First-principles data

[RPBE//rev-vdW-DF2] step from cyclo[C(C(CH₃)₂)CHCHC(CH₃)CHCH]* and O* (initial state) to cyclo[C(C(CH₂)(CH₃))CHCHC(CH₃)CHCH]* and OH* (final state) on the Ru(0001) facet: activation barrier from the separately adsorbed reactants = 1.60 eV
[RPBE//rev-vdW-DF2] the reaction cyclo[C(CHCH)CHCHCHCH]* + O* → cyclo[C(CCH)CHCHCHCH]* + OH* on Mo(110): activation barrier from the separately adsorbed reactants = 1.88 eV